DFT results

| compound | space group | system | functional | remark | result |
|---|---|---|---|---|---|
| rock-salt PbTe | Fm-3m | - | PET-MAD, in a cluster expansion on structures that the potential relaxed and DFT didn't | or higher | disordering temperature from a cluster expansion fitted to a machine-learning potential 4000 K; complete disordering temperature (MLIP-based cluster expansion) 4000 K |
| monoclinic Ti3Hf2MgN6 | C2/m, #12 | pair: Hf Ti | PET-MAD, in a cluster expansion on structures that the potential relaxed and DFT didn't | - | disordering temperature from a cluster expansion fitted to a machine-learning potential 210 K; complete disordering temperature (MLIP-based cluster expansion) 2710 K; antisite fraction at 1000 K from an MLIP-based cluster expansion 45.5 %; ordering energy from an MLIP-based cluster expansion 9 meV per atom |